Calculated properties

According to r²SCAN+D3(BJ)-ATM, GaAl5P2As4 (No. 156) has a computed largest spacing between adjacent energy levels near the Fermi level of 1.653 eV and a computed energy separation between the highest filled and lowest empty states of 1.653 eV.

At the hybrid DFT (HSE06) level, Te substituting for P (site 1 of 2) in CaP (P-62m) (1 in 18) shows a computed largest spacing between adjacent energy levels near the Fermi level of 0.432 eV and a computed energy separation between the highest filled and lowest empty states of 0.000 eV.

When undoped MgCu2SiS4 (orthorhombic, Pmn21) is measured, the band gap is 3.2 eV. At the r²SCAN+rVV10 level, a Mo dopant on a Si site in wurtz-stannite MgCu2SiS4 (1 in 4) shows a computed largest spacing between adjacent energy levels near the Fermi level of 1.085 eV and a computed energy separation between the highest filled and lowest empty states of 1.085 eV.

In experiments on undoped As2S3 (amorphous), the optical gap is 2.27 eV. According to r²SCAN+D3(BJ), a Sb dopant on an As site (site 1 of 4) in anorpiment (As2S3) (1 in 16) has a computed largest spacing between adjacent energy levels near the Fermi level of 2.074 eV and a computed energy separation between the highest filled and lowest empty states of 2.074 eV.